Compound & Case & Method & Remark & Result \\
\hline
bare, distorted (100) surface of cubic TaN & surface Ta atom (bonded to 5 N, and to O of the adsorbate; 0.5 Å below the adsorbate-free surface's top heavy atom; one of 2 alike) beside intact adsorbed O2, surface concentration Γ = 0.65 nm⁻² & r²SCAN ΔSCF on r²SCAN+rVV10 geometries & its lab check passed, but had no case like this; the thin slab distorts; the surface is metastable, as it has a lower form; the slab is probably too thin, so it may be 0.4 eV off; at best metastable, as a reacted form is lower & XPS chemical shift of Ta 4f7/2 from the substrate component -0.09 eV; initial-state contribution to the substrate-referenced tantalum 4f7/2 binding-energy shift -0.23 eV; screening component of the substrate-referenced tantalum 4f7/2 binding-energy shift 0.14 eV \\
a-Al₂O₃ functionalized with OH at 7.2 groups/nm² & Ta atom (bonded to 5 F, and to 3 O of the surface) of intact adsorbed TaF5, surface concentration Γ = 0.90 nm⁻² & PBEsol ΔSCF on r²SCAN+rVV10 geometries & not checked against measurements; one small patch, and a learned potential made the glass; the surface is metastable, as it has a lower form; a bond of the surface opens; less sure for a transition metal in a compound & ΔBE(Ta 4f7/2) vs. gas-phase TaF₅ (reference Ta bonded to 5 F) -3.33 eV \\
α-cristobalite SiO₂(101) with 4.9 Q³ silanols/nm² & Ta atom (in C8H24N4Ta; bonded to 4 N, and to O of the surface) of the adsorbed product of the step O-H* + Ta(NMe2)5 → O-Ta(NMe2)4* + HNMe2, surface concentration Γ = 0.61 nm⁻² & r²SCAN ΔSCF on r²SCAN+rVV10 geometries & not checked against measurements; the product may have lower forms; less sure for a transition metal in a compound & core-level Ta 4f7/2 binding-energy shift (relative to Ta bonded to 5 N in gaseous Ta(NMe2)5) 0.91 eV; initial-state part of the Ta 4f7/2 shift (relative to Ta bonded to 5 N in gaseous Ta(NMe2)5) 1.33 eV; final-state (screening) part of the Ta 4f7/2 shift (relative to Ta bonded to 5 N in gaseous Ta(NMe2)5) -0.42 eV \\
gaseous tantalum pentabromide (TaBr5) & Ta atom (bonded to 5 Br), isolated molecule & HSE06 ΔSCF on r²SCAN+rVV10 geometries & its lab check passed, but lacked some of these elements; less sure for a transition metal in a compound & ΔBE(Ta 4f7/2) vs. gas-phase TaCl₅ (reference Ta bonded to 5 Cl) -0.71 eV \\
bare (110) face of RuAl & Ta atom (in C8H24N4Ta; bonded to 4 N, and to 2 Ru and 2 Al of the surface) of reacted Ta(NMe2)5 (split into C8H24N4Ta (on Al and Ru), C2H5N (on Al and Ru) and H (on Ru)), surface concentration Γ = 1.00 nm⁻² & PBEsol ΔSCF on r²SCAN+rVV10 geometries & not checked against measurements; other products may be lower; less sure for a transition metal in a compound & core-level Ta 4f7/2 binding-energy shift (relative to Ta bonded to 5 N in gaseous Ta(NMe2)5, after adding the adsorbate-free surface's work function) -0.47 eV \\
bare CoSi2(111), ending in a Si-Co-Si trilayer & Ta atom (bonded to 5 Cl, and to Co and 3 Si of the surface) of intact adsorbed TaCl5, coverage 0.91 per nm² & PBEsol ΔSCF on r²SCAN+rVV10 geometries & not checked against measurements; at best metastable, as a reacted form is lower; less sure for a transition metal in a compound & tantalum 4f7/2 core-electron binding energy shift (ΔCEBE) from Ta bonded to 5 Cl in gaseous TaCl₅, after addition of the work function of the surface without adsorbate -3.64 eV \\
OH-terminated m-HfO₂(001) (7.6 bridging OH nm⁻²) & Ta atom (in Cl4Ta; bonded to 4 Cl, and to 2 O of the surface) of the adsorbed product of the step O-H* + TaCl5 → O-TaCl4* + HCl, surface concentration Γ = 0.95 nm⁻² & HSE06 ΔSCF on r²SCAN+rVV10 geometries & not checked against measurements; the product may have lower forms; less sure for a transition metal in a compound & ΔBE(Ta 4f7/2) vs. gas-phase TaCl₅ (reference Ta bonded to 5 Cl) -2.13 eV \\
gaseous tantalum pentaiodide (TaI5) & Ta atom (bonded to 5 I), single molecule in vacuum & RPBE ΔSCF on r²SCAN+rVV10 geometries & its lab check passed, but lacked some of these elements; less sure for a transition metal in a compound & ΔBE(Ta 4f7/2) vs. gas-phase TaCl₅ (reference Ta bonded to 5 Cl) -1.57 eV \\
clean Si(100)-p(2×2) surface with asymmetric dimers & Ta atom (in C8H24N4Ta; bonded to 4 N, and to Si of the surface) of reacted Ta(NMe2)5 (split into C6H18N3Ta (on Si) and 2 × C2H6N (on Si)), surface concentration Γ = 0.85 nm⁻² & PBEsol ΔSCF on r²SCAN+rVV10 geometries & not checked against measurements; other products may be lower; less sure, as electrons probably drifted into a level that the hole pulls down; less sure for a transition metal in a compound & core-level Ta 4f7/2 binding-energy shift (relative to Ta bonded to 5 N in gaseous Ta(NMe2)5) 0.77 eV \\
gaseous tantalum pentafluoride (TaF5) & Ta atom (bonded to 5 F), isolated molecule & r²SCAN ΔSCF on r²SCAN+rVV10 geometries & its lab check passed, but lacked some of these elements; less sure for a transition metal in a compound & ΔBE(Ta 4f7/2) vs. gas-phase TaCl₅ (reference Ta bonded to 5 Cl) 2.13 eV; Ta 4f7/2 XPS shift due to initial-state effects, relative to Ta with 5 bonded Cl neighbors in TaCl₅ vapor 0.57 eV; final-state effect on the Ta 4f7/2 core-electron binding energy shift from Ta bonded to 5 Cl in gaseous TaCl₅ 1.56 eV \\
clean Ir(111) surface & Ta atom (bonded to 5 Cl, and to 3 Ir of the surface) of intact adsorbed TaCl5, surface concentration Γ = 0.98 nm⁻² & r²SCAN ΔSCF on r²SCAN+rVV10 geometries & not checked against measurements; less sure for a transition metal in a compound & tantalum 4f7/2 core-electron binding energy shift (ΔCEBE) from Ta bonded to 5 Cl in gaseous TaCl₅, after addition of the work function of the surface without adsorbate -3.83 eV; initial-state Ta 4f7/2 binding energy shift (vs. Ta bound to 5 Cl in gaseous TaCl₅, work function of the adsorbate-free surface added) -0.80 eV; final-state (FS) term of the Ta 4f7/2 CLS (ref. Ta bound to 5 Cl in TaCl₅ gas, adsorbate-free surface WF added) -3.03 eV \\
β-Si₃N₄(0001) termination carrying 6.0 NH₂ + 6.0 NH per nm² & Ta atom (in C8H24N4Ta; bonded to 4 N, and to N of the surface) of the adsorbed product of the step N-H* + Ta(NMe2)5 → N-Ta(NMe2)4* + HNMe2, surface concentration Γ = 0.67 nm⁻² & PBEsol ΔSCF on r²SCAN+rVV10 geometries & not checked against measurements; the product may have lower forms; less sure for a transition metal in a compound & core-level Ta 4f7/2 binding-energy shift (relative to Ta bonded to 5 N in gaseous Ta(NMe2)5) -0.84 eV \\
gaseous pentakis(dimethylamido)tantalum (Ta(NMe2)5) & Ta atom (bonded to 5 N), isolated molecule & HSE06 ΔSCF on r²SCAN+rVV10 geometries & its lab check passed, but lacked some of these elements; less sure for a transition metal in a compound & ΔBE(Ta 4f7/2) vs. gas-phase TaCl₅ (reference Ta bonded to 5 Cl) -4.51 eV \\
TiSi₂(001) (Strukturbericht C54, clean surface) & Ta atom (in C12H29N3Ta; bonded to 3 N, and to 2 Si and Ti of the surface) of reacted Ta(NtBu)(NEt2)3 (split into C12H29N3Ta (on Si and Ti) and C4H10N (on Si and Ti)), surface concentration Γ = 0.64 nm⁻² & RPBE ΔSCF on r²SCAN+rVV10 geometries & not checked against measurements; the thin slab distorts; the surface is metastable, as it has a lower form; other products may be lower; less sure for a transition metal in a compound & core-level Ta 4f7/2 binding-energy shift (relative to Ta bonded to 4 N in gaseous Ta(NtBu)(NEt2)3, after adding the adsorbate-free surface's work function) -1.65 eV \\
gaseous (tert-butylimido)tris(dimethylamido)tantalum (Ta(NtBu)(NMe2)3) & Ta atom (bonded to 4 N), single molecule in vacuum & r²SCAN ΔSCF on r²SCAN+rVV10 geometries & its lab check passed, but lacked some of these elements; less sure for a transition metal in a compound & ΔBE(Ta 4f7/2) vs. gas-phase TaCl₅ (reference Ta bonded to 5 Cl) -4.83 eV; Ta 4f7/2 XPS shift due to initial-state effects, relative to Ta with 5 bonded Cl neighbors in TaCl₅ vapor -4.66 eV; final-state effect on the Ta 4f7/2 core-electron binding energy shift from Ta bonded to 5 Cl in gaseous TaCl₅ -0.17 eV \\
pristine (010) facet of Pnma NiSi (smallest lattice constant b) & Ta atom (bonded to 5 Cl, and to 2 Ni and Si of the surface) of intact adsorbed TaCl5, surface concentration Γ = 0.89 nm⁻² & RPBE ΔSCF on r²SCAN+rVV10 geometries & not checked against measurements; the thin slab distorts; the surface is metastable, as it has a lower form; at best metastable, as a reacted form is lower; less sure for a transition metal in a compound & tantalum 4f7/2 core-electron binding energy shift (ΔCEBE) from Ta bonded to 5 Cl in gaseous TaCl₅, after addition of the work function of the surface without adsorbate -4.07 eV \\
clean Ru(0001) surface & Ta atom (in C8H24N4Ta; bonded to 4 N, and to Ru of the surface) of reacted Ta(NMe2)5 (split into C8H24N4Ta (on Ru) and C2H6N (on Ru)), surface concentration Γ = 0.99 nm⁻² & r²SCAN ΔSCF on r²SCAN+rVV10 geometries & not checked against measurements; other products may be lower; less sure for a transition metal in a compound & core-level Ta 4f7/2 binding-energy shift (relative to Ta bonded to 5 N in gaseous Ta(NMe2)5, after adding the adsorbate-free surface's work function) -0.35 eV; initial-state part of the Ta 4f7/2 shift (relative to Ta bonded to 5 N in gaseous Ta(NMe2)5, after adding the adsorbate-free surface's work function) 2.11 eV; final-state (screening) part of the Ta 4f7/2 shift (relative to Ta bonded to 5 N in gaseous Ta(NMe2)5, after adding the adsorbate-free surface's work function) -2.46 eV \\
clean Rh(111) surface & Ta atom (bonded to 5 N, and to 2 Rh of the surface) of intact adsorbed Ta(NMe2)5, surface concentration Γ = 1.01 nm⁻² & PBEsol ΔSCF on r²SCAN+rVV10 geometries & not checked against measurements; at best metastable, as a reacted form is lower; less sure for a transition metal in a compound & core-level Ta 4f7/2 binding-energy shift (relative to Ta bonded to 5 N in gaseous Ta(NMe2)5, after adding the adsorbate-free surface's work function) 0.43 eV \\
bare (110) face of NiAl & Ta atom (bonded to 5 Cl, and to Ni of the surface) of intact adsorbed TaCl5, surface concentration Γ = 1.08 nm⁻² & r²SCAN ΔSCF on r²SCAN+rVV10 geometries & not checked against measurements; less sure for a transition metal in a compound & tantalum 4f7/2 core-electron binding energy shift (ΔCEBE) from Ta bonded to 5 Cl in gaseous TaCl₅, after addition of the work function of the surface without adsorbate -4.39 eV; initial-state Ta 4f7/2 binding energy shift (vs. Ta bound to 5 Cl in gaseous TaCl₅, work function of the adsorbate-free surface added) -0.84 eV; final-state (FS) term of the Ta 4f7/2 CLS (ref. Ta bound to 5 Cl in TaCl₅ gas, adsorbate-free surface WF added) -3.55 eV \\
clean Mo(110) surface & Ta atom (bonded to 5 Cl, and to 2 Mo of the surface) of intact adsorbed TaCl5, surface concentration Γ = 0.89 nm⁻² & RPBE ΔSCF on r²SCAN+rVV10 geometries & not checked against measurements; at best metastable, as a reacted form is lower; less sure for a transition metal in a compound & tantalum 4f7/2 core-electron binding energy shift (ΔCEBE) from Ta bonded to 5 Cl in gaseous TaCl₅, after addition of the work function of the surface without adsorbate -5.34 eV \\
gaseous (tert-butylimido)tris(diethylamido)tantalum (Ta(NtBu)(NEt2)3) & Ta atom (bonded to 4 N), single molecule in vacuum & r²SCAN ΔSCF on r²SCAN+rVV10 geometries & its lab check passed, but lacked some of these elements; less sure for a transition metal in a compound & ΔBE(Ta 4f7/2) vs. gas-phase TaCl₅ (reference Ta bonded to 5 Cl) -5.01 eV; Ta 4f7/2 XPS shift due to initial-state effects, relative to Ta with 5 bonded Cl neighbors in TaCl₅ vapor -4.73 eV; final-state effect on the Ta 4f7/2 core-electron binding energy shift from Ta bonded to 5 Cl in gaseous TaCl₅ -0.28 eV \\
bare Cu(111) & Ta atom (bonded to 5 F, and to Cu of the surface) of intact adsorbed TaF5, coverage 1.14 per nm² & RPBE ΔSCF on r²SCAN+rVV10 geometries & not checked against measurements; less sure for a transition metal in a compound & tantalum 4f7/2 core-electron binding energy shift (ΔCEBE) from Ta bonded to 5 F in gaseous TaF₅, after addition of the work function of the surface without adsorbate -4.27 eV \\
clean a-InGaZnO₄ slab & Ta atom (bonded to 5 Cl, and to O of the surface) of intact adsorbed TaCl5, surface concentration Γ = 0.86 nm⁻² & r²SCAN ΔSCF on r²SCAN+rVV10 geometries & not checked against measurements; one small patch, and a learned potential made the glass; partly dissociated, with a bond stretched by over 18%; a bond of the surface opens; less sure, as electrons probably drifted into a level that the hole pulls down; less sure for a transition metal in a compound & ΔBE(Ta 4f7/2) vs. gas-phase TaCl₅ (reference Ta bonded to 5 Cl) -1.08 eV; final-state effect on the Ta 4f7/2 core-electron binding energy shift from Ta bonded to 5 Cl in gaseous TaCl₅ -0.97 eV \\